DFT (PBEsol) run on hydroxylated m-HfO₂(-111) with 2.3 terminal and 2.3 bridging OH groups per nm², band of the O-H stretch of OH bonded to Hf (one mode per cell) at the reacting site before the step O-H* + TiCl4 → O-TiCl3* + HCl, supercell cross-section 1.3 nm² (remark: not checked against measurements) finished: absolute IR intensity A per cell (E-field perpendicular to the surface) = 11 km/mol
hybrid DFT (HSE06) run on alpha-Al2O3 (R-3c), Ga on Al's site next to interstitial H, charge 0, spin 1/2, about C3 symmetry, nucleus: Ga with 1 H at 1.86 Å and 6 O at 1.93 to 2.05 Å, part of the defect, 1.86 Å from the atom with the most spin (remark: this charge is never the stable one; the isotropic part lacks core polarization) finished: principal value of A(⁶⁹Ga) closest to zero = -89.8 MHz, middle principal value of A(⁶⁹Ga) by magnitude = -128 MHz, largest-magnitude principal value of the ⁶⁹Ga hyperfine tensor = -128 MHz
LAK ΔSCF on r2SCAN geometries run on amorphous mixed oxide of indium, gallium and zinc in the atomic proportions 1:4:1, O atom (of a hydroxyl; neighbours Ga at 1.93 Å (which has 4 O), Ga at 1.98 Å (5 O); H at 1.003 Å; 1.0 Å from the defect) at interstitial H (charge +1; as a hydroxyl; nearest metals Ga at 2.3 Å, Ga at 2.4 Å, Ga at 2.7 Å, Ga at 3.0 Å and Ga at 3.0 Å) (remark: a learned potential made the glass; without the cell's charged background, about 0.2 eV higher per unit of positive charge) finished: O 1s core-level binding energy shift relative to the O average in the defect-free film = 1.39 eV
r2SCAN on HSE06 geometries run on GaP, Si substituting for Ga neighboring a missing P atom, charge -1, spin 1/2, about C1 symmetry, nucleus: Ga with 3 P at 2.39 to 2.41 Å, with the most spin (remark: a lower, rearranged state exists; the isotropic part lacks core polarization; in a test radical the isotropic part was over 25% off the all-electron value) finished: isotropic hf interaction constant a of ⁶⁹Ga = 2222 MHz, Ga-69 dipolar hyperfine constant A_dip (A∥ = A_iso + 2A_dip) = 72.1 MHz
rev-vdW-DF2 run on solid Mg2(hmds)2(C7H12N3)2 (C7H12N3 has SMILES C1CN=C2[N-]CCCN2C1), molecular crystal, space group Pbca, 4 formula units per primitive cell, an ordered model of a disordered crystal finished: dens. = 1.188 g/cc, lattice constant along the shortest cell axis = 12.179 Å, second-longest unit-cell edge = 16.606 Å, longest unit-cell edge = 17.852 Å
r2SCAN+rVV10 run on Ru(10-10) with 1.1 Cl/nm² on the terrace, etch step *RuOCl + *Cl → RuOCl2(g) (the Ru is an adatom, and takes Cl from the terrace), 0.92 nm^2 surface supercell (remark: not checked against measurements; r2SCAN+rVV10's magnetism here may be an artefact) finished: forward activation energy = 0.45 eV, reverse barrier from the adsorbed products = 0.10 eV
HSE06 on r2SCAN geometries run on amorphous indium gallium oxide with an atomic In:Ga ratio of 1:5, H atom (neighbours Ga at 1.57 Å (which has 4 O); nearest O at 2.43 and 2.43 Å) at interstitial H (charge -1; as H on metal; nearest metals Ga at 1.6 Å, Ga at 2.3 Å, Ga at 2.4 Å, Ga at 2.8 Å and Ga at 3.0 Å) (remark: such values missed their lab check, which had only other elements; a learned potential made the glass; usually not the lowest form at this charge) finished: ²H quadrupole coupling constant C_Q = 0.068 MHz, asymmetry η_Q of the quadrupole coupling tensor = 0.30
HSE06 on r2SCAN+rVV10 geometries run on rock salt AlN with Ga on 12.5% of the cation sites and Y on 12.5% of the cation sites, stress-free, one quasi-random Al36Ga6Y6N48 cell (remark: the same calculation in r2SCAN+rVV10 missed its lab check) finished: ΔE relative to wurtzite = 393.4 meV per formula unit
DD-PBE0 on HSE06 geometries run on ordered Hf₀.₅Zr₀.₅O₂ (Pc, #7), Fe substituting for Hf, polar orthorhombic phase, Hf and Zr in alternate (001) planes, charge +1, spin 5/2, about C1 symmetry, nucleus: Hf with 7 O at 2.02 to 2.29 Å, 4.07 Å from the atom with the most spin (remark: a lower, rearranged state exists) finished: integrated spin magnetization in the atom's Voronoi volume = -0.010 electrons
RPBE on rescaled rev-vdW-DF2 geometries run on inward diffusion of F at the Si-terminated IrSi(011) surface, axes b < a < c, 1.3 F atoms/nm², from its most stable site on the surface to that up to 2.15 Å deep (remark: not checked against measurements; the saddle leads to a state with a displaced host atom) finished: overall energy barrier without zero-point correction = 5.79 eV
hybrid DFT (HSE06) run on Ge, Bi-vacancy complex, at the measured lattice, charge 0, spin 1/2, about Cs symmetry, nucleus: Ge with 4 Ge at 2.45 to 2.48 Å, 2.48 Å from the atom with the most spin, mean of 2 alike (remark: probably depends on the cell's size; sensitive to the k-mesh) finished: integrated spin magnetization in the atom's Voronoi volume = 0.046 electrons, site-projected net spin of s character (PAW sphere) = 0.002 electrons, p contribution to the site's PAW-sphere spin magnetisation = 0.023 electrons, d-projected spin magnetization within the atom's PAW sphere = 0.002 electrons
hybrid DFT (HSE06) run on O-vacancy defect near the SiO₂/Si(001) interface, structure 3, within a-SiO₂, 5.6 Å beyond interface 1, first shell of 2 Si (remark: one site in one model; one charge is only metastable; includes a wider rearrangement of the stack; not converged with the cell's size; this method missed its lab check; includes rebonding) finished: ΔQ (+2/0) = 29.2 amu^½ Å